Calculated properties

r²SCAN predicts that K2AuI (potassium gold iodide) (No. 225) has a lowest Γ-point phonon frequency excluding acoustic modes (imaginary reported as negative) of 47.47 1/cm.